Task: estimate the r2SCAN+rVV10 result for a film of Ni(001) on V2O5(001) (shcherbinaite type) (remark: this method failed a lab check: a work of adhesion's change between two substrates).
Answer: separation work 1.42 J/m^2, adhesion energy Wad (capped at twice the metal's surface energy) 1.42 J/m^2 and contact angle (CA) 121 deg

Q: What does r2SCAN+rVV10 give for a tetragonal Ba2SnO4(001)/trigonal Ge2As2Te5(0001) junction?
A: The ideal work of separation (W_sep) is 0.34 J/m^2, the shortest film–substrate distance is 3.17 Å and the interface dipole is -0.71 eV.

Q: What does HSE06 give for TiC(111)/4H-SiC(000-1) interface with P substituted for Si (3.05×10¹⁴ atoms/cm²) (remark: a nearly equal site gives another shift; an idealized interface; the same calculation in r2SCAN failed its lab check on Si and Ge)?
A: The relative energy of the dopant on a bulk-like Si site in 4H-SiC, referenced to the main interface site is 0.18 eV, the E(X_Si, fourth atomic layer of 4H-SiC) − E(X, main interface site) is 0.04 eV and the energy change on moving the impurity from the main interface site to a substitutional Si site in the second atomic plane of 4H-SiC is 0.00 eV.

Task: estimate the r2SCAN with hybrid band edges result for Ti0.8Si0.2O1.71N0.19/4H-SiC (remark: a learned potential made the glass; this method failed a lab check: barrier for electrons).
Answer: conduction band offset Ec(Ti0.8Si0.2O1.71N0.19) − Ec(4H-SiC) -0.226 eV

Q: What does r2SCAN give for the HfO2/Sb3Ru interface (remark: a learned potential made the glass; this method failed a lab check: effective work function on HfO₂)?
A: The Φm,eff is 4.840 eV.

Q: What does r2SCAN give for amorphous P0.6Hf0.4O2.3 on 4H-SiC (remark: a learned potential made the glass)?
A: The dielectric film density is 4.123 g cm⁻³ and the optical permittivity of the dielectric is 2.572.

Q: What does r2SCAN give for crystalline Nb on amorphous HfO2 with 2 O/nm² between them (remark: a learned potential made the glass)?
A: The work function of the separated electrode is 4.534 eV and the work of separation W_sep without relaxation is 2.678 J/m^2.

Task: estimate the r2SCAN+rVV10 with HSE06 band edges result for a film of cubic InAs(110) on cubic HfO2(110).
Answer: valence band offset Ev(InAs) − Ev(HfO2) 2.68 eV and conduction band offset Ec(InAs) − Ec(HfO2) -2.46 eV

Task: estimate the r2SCAN+rVV10 result for a W5Si3-type V5Si3(100)/PbFCl-type LaSF(001) junction (remark: this method failed a lab check: work of separation).
Answer: ideal work of separation (W_sep) 1.97 J/m^2

Task: estimate the r2SCAN+rVV10 with HSE06 band edges result for P42/mnm MoO2(100) on F-43m GaSb(110) (remark: this method failed a lab check: a barrier's change between two metals on one substrate).
Answer: Schottky barrier Φn 0.59 eV and Schottky barrier Φp 0.03 eV

Q: What does r2SCAN+rVV10 give for a tetragonal CuAlS2(103)/tetragonal CuBSe2(103) junction?
A: The ideal work of adhesion is 1.80 J/m^2, the shortest cross-interface distance d_min is 1.94 Å and the interface dipole is 0.52 eV.

Q: What does r2SCAN+rVV10 give for a tetragonal Ta4N5(001)/cubic PbSe(100) junction (remark: this method failed a lab check: work of separation)?
A: The ideal work of separation (W_sep) is 1.07 J/m^2.

Q: What does r2SCAN with HSE06 band edges give for Rh2P on AlGaN2(0001) (remark: this method failed its lab check)?
A: The Schottky barrier Φn is 1.85 eV and the Schottky barrier Φp is 2.33 eV.

Q: What does r2SCAN give for Sn_Si at the ScSi(010)/Si(001) interface (1.69×10¹⁴ atoms/cm²) (remark: the Fermi level reaches a band edge; an idealized interface; this method failed its lab check)?
A: The electron Schottky barrier height is -0.04 eV and the p-type SBH is 0.82 eV.

Q: What does r2SCAN with HSE06 band edges give for RhPb in contact with 4H-SiC(000-1) (remark: this method failed its lab check)?
A: The Schottky barrier Φn is 1.14 eV and the Schottky barrier Φp is 2.00 eV.

Q: What does r2SCAN with HSE06 band edges give for PtSi on Si(001), with segregated Ag (remark: this method failed its lab check)?
A: The Schottky barrier Φn is 0.69 eV and the Schottky barrier Φp is 0.42 eV.

Q: What does r2SCAN+rVV10 with HSE06 band edges give for a rhombohedral NiS(10-11)/tetragonal NiF2(100) stack (remark: this method failed a lab check: a barrier's change between two metals on one substrate)?
A: The Schottky barrier Φn is 2.41 eV and the Schottky barrier Φp is 3.58 eV.

Q: What does r2SCAN+rVV10 give for a rutile-type IrO2(100)/rhombohedral RbTbS2(10-14) junction (remark: this method failed a lab check: work of separation)?
A: The ideal work of separation (W_sep) is 1.39 J/m^2.

Q: What does r2SCAN+rVV10 give for a defect chalcopyrite ZnIn2Se4(100)/cubic CaSe(100) junction?
A: The ideal work of separation (W_sep) is 0.27 J/m^2, the shortest film–substrate distance is 3.10 Å and the interface dipole is 0.25 eV.

Task: estimate the r2SCAN+rVV10 with HSE06 band edges result for a vertical HfSSe/PtTeSe heterostructure of monolayers (remark: this method failed a lab check: barrier for holes).
Answer: valence band offset Ev(PtTeSe) − Ev(HfSSe) 0.545 eV

Task: estimate the r2SCAN+rVV10 result for a full-Heusler Co2FeSi(110)/cubic Cu3VS4(110) junction (remark: this method failed a lab check: work of separation).
Answer: ideal work of separation (W_sep) 1.47 J/m^2

Q: What does r2SCAN+rVV10 give for a film of Pb(001) on LaScO3(100) (orthorhombic perovskite type)?
A: The metal–substrate distance is 2.48 Å.

Q: What does r2SCAN+rVV10 give for Pm-3m FeCo(110) on Pnma Sb2Se3(100) (remark: this method failed a lab check: work of separation)?
A: The ideal work of separation (W_sep) is 1.53 J/m^2.

Q: What does r2SCAN+rVV10 with HSE06 band edges give for a film of t-HfO2(001) on monoclinic HfZrO4(001) [ferroelectric hafnia (100)]?
A: The valence band offset Ev(HfO2) − Ev(HfZrO4) is -0.28 eV and the conduction band offset Ec(HfO2) − Ec(HfZrO4) is 0.31 eV.

Task: estimate the r2SCAN+rVV10 with HSE06 band edges result for Ir(001) on ZrO2(100) (polar orthorhombic hafnia structure).
Answer: Schottky barrier Φn 2.11 eV

Task: estimate the HSE06 with spin–orbit coupling result for Al0.25Ga0.75N/Al0.375Ga0.625N on AlN(0001) (remark: this method failed a lab check: barrier for holes).
Answer: valence band offset Ev(Al0.25Ga0.75N) − Ev(Al0.375Ga0.625N) 0.118 eV

Task: estimate the HSE06 with spin–orbit coupling result for MgS0.1875Se0.8125/Hg0.5625Mg0.4375S on Hg0.5625Mg0.4375S(001).
Answer: conduction band offset Ec(Hg0.5625Mg0.4375S) − Ec(MgS0.1875Se0.8125) -1.423 eV, valence band offset Ev(MgS0.1875Se0.8125) − Ev(Hg0.5625Mg0.4375S) -0.390 eV, calculated band gap of MgS0.1875Se0.8125 3.613 eV and calculated band gap of Hg0.5625Mg0.4375S 1.801 eV

Q: What does r2SCAN+rVV10 with HSE06 band edges give for a film of monoclinic ZrS3(001) on rhombohedral AlF3(01-12)?
A: The valence band offset Ev(ZrS3) − Ev(AlF3) is 7.06 eV and the conduction band offset Ec(ZrS3) − Ec(AlF3) is -1.72 eV.

Q: What does r2SCAN with HSE06 band edges give for the ZrO2/crystalline Ti3MoC4 interface (remark: a learned potential made the glass; doubtful)?
A: The Schottky barrier Φp is 3.605 eV.

Task: estimate the r2SCAN+rVV10 result for Ag(001) on BaO-ended BaZrO3(001) (cubic perovskite structure) (remark: this method failed a lab check: a work of adhesion's change between two substrates).
Answer: separation work 0.66 J/m^2, adhesion energy Wad (capped at twice the metal's surface energy) 0.66 J/m^2 and contact angle (CA) 119 deg

Q: What does r2SCAN give for PtAl2 on CdS(10-10)?
A: The interface energy E_int is 0.59 J/m^2.

Task: estimate the HSE06 with spin–orbit coupling result for the junction between Hg0.25Zn0.75Se0.9375Te0.0625 and Cd0.125Mg0.875Se0.9375Te0.0625, coherently strained to (110)-oriented InP.
Answer: conduction band offset Ec(Cd0.125Mg0.875Se0.9375Te0.0625) − Ec(Hg0.25Zn0.75Se0.9375Te0.0625) 0.939 eV, valence band offset Ev(Hg0.25Zn0.75Se0.9375Te0.0625) − Ev(Cd0.125Mg0.875Se0.9375Te0.0625) 0.737 eV, calculated band gap of Hg0.25Zn0.75Se0.9375Te0.0625 1.262 eV and calculated band gap of Cd0.125Mg0.875Se0.9375Te0.0625 2.937 eV